Simulation summary

DFT (r2SCAN) gives Heusler LiPd2Ga a lowest plasma frequency of any direction of 6.98 eV, a highest plasma frequency of any direction of 6.98 eV, a root-mean-square Fermi velocity of 7.64 10⁵ m/s, a resistivity times mean free path of 8.5 10⁻¹⁶ Ω m², a resistivity times mean free path, along the best axis of 8.5 10⁻¹⁶ Ω m² and a resistivity times mean free path, along the worst axis of 8.5 10⁻¹⁶ Ω m².